Simulation summary

At the r²SCAN level, the (121) surface of perovskite GaO3Y shows a surface energy σ of 1.44 J/m².
At the r²SCAN level, the (101) surface of PdSiTh (I41md) shows a surface energy σ of 1.63 J/m².
At the r²SCAN level, the (001) surface of Ir2Ni (Immm) (no spin) shows a surface energy σ of 2.77 J/m².
According to r²SCAN, the (100) surface of tetragonal Be12Ti has a surface energy σ of 2.45 J/m².
According to LDA, the (11-1) surface of Pd2Th5 (C2/c) has a surface energy σ of 1.34 J/m².
At the r²SCAN level, the (210) surface of testibiopalladite (PdSbTe) shows a surface energy σ of 0.58 J/m².
At the r²SCAN+rVV10 level, the (100) surface of Co7Pt3 (C2/m) shows a surface energy σ of 2.62 J/m².
At the r²SCAN level, the (001) surface of Ca4SSb2 (I-42d) (remark: may be polar) shows a surface energy σ of 0.69 J/m².
According to r²SCAN, the (211) surface of CsCl-type CoTi has a surface energy σ of 2.64 J/m².
According to r²SCAN, the (10-1) surface of HfOZr (P21/c) has a surface energy σ of 2.04 J/m².
At the r²SCAN level, the (111) surface of HfNiPZr (P21/m) (no spin) shows a surface energy σ of 1.82 J/m².
At the r²SCAN level, the (10-2) surface of ordered Ta3W1.5Mo0.5 (P21/m) shows a surface energy σ of 2.91 J/m².
At the r²SCAN level, the (100) surface of ordered ZnGeAs0.5P1.5 (C2) shows a surface energy σ of 0.91 J/m².
At the r²SCAN level, the (101) surface of Ho3Te2 (Pnma) shows a surface energy σ of 0.86 J/m².
At the r²SCAN+rVV10 level, the (110) surface of Hf2Mn (I4/mcm) (remark: perhaps lowered by a distortion) shows a surface energy σ of 2.22 J/m².
At the r²SCAN level, the (0001) surface of Ag2BaS4Sn (P3121) (remark: may be polar) shows a surface energy σ of 0.75 J/m².